an isolated pair of neutral Br and Pd atoms, lowest electronic state found / scalar-relativistic r2SCAN / energy of the next electron configuration found above the lowest at 0.35 Å separation: 0.12 eV / energy of the next electron configuration found above the lowest at 0.45 Å separation: 0.74 eV / energy of the next electron configuration found above the lowest at 1.1 Å separation: 0.38 eV / energy of the next electron configuration found above the lowest at 1.2 Å separation: 0.18 eV / energy of the next electron configuration found above the lowest at 1.3 Å separation: 0.51 eV / energy of the next electron configuration found above the lowest at 1.4 Å separation: 0.65 eV
an isolated pair of neutral Ru and Pd atoms, lowest electronic state found / scalar-relativistic r2SCAN / energy of the next electron configuration found above the lowest at 1.5 Å separation: 0.34 eV / energy of the next electron configuration found above the lowest at 1.6 Å separation: 0.49 eV / energy of the next electron configuration found above the lowest at 1.8 Å separation: 0.43 eV / energy of the next electron configuration found above the lowest at 2 Å separation: 0.82 eV / energy of the next electron configuration found above the lowest at 2.2 Å separation: 0.58 eV
isolated system of one neutral phosphorus atom and one neutral platinum atom, lowest electronic state found / scalar-relativistic r2SCAN / energy of the next electron configuration found above the lowest at 0.25 Å separation: 0.72 eV / energy of the next electron configuration found above the lowest at 0.35 Å separation: 0.36 eV / energy of the next electron configuration found above the lowest at 0.6 Å separation: 0.41 eV / energy of the next electron configuration found above the lowest at 0.7 Å separation: 0.07 eV / energy of the next electron configuration found above the lowest at 0.9 Å separation: 0.91 eV / energy of the next electron configuration found above the lowest at 1.1 Å separation: 0.46 eV
isolated system of one neutral niobium atom and one neutral xenon atom, lowest electronic state found / scalar-relativistic r2SCAN / energy of the next electron configuration found above the lowest at 2.2 Å separation: 0.77 eV / energy of the next electron configuration found above the lowest at 2.4 Å separation: 0.89 eV / energy of the next electron configuration found above the lowest at 2.6 Å separation: 0.67 eV / energy of the next electron configuration found above the lowest at 2.8 Å separation: 0.48 eV / energy of the next electron configuration found above the lowest at 3 Å separation: 0.33 eV